Simulation summary

We ran r²SCAN on BaPd5 [#191] and found that its rms displacement of Ba along c at 298 K is 0.121 Å, its rms thermal displacement of Ba atoms normal to the c axis at 298 K is 0.095 Å, its rms displacement of Pd along c at 298 K is 0.081 Å and its rms thermal displacement of Pd atoms normal to the c axis at 298 K is 0.102 Å.
We ran PBEsol + SOC on VW2Mo [#216] and found that its electron-phonon resistivity at 300 K is 4.7 μΩ-cm.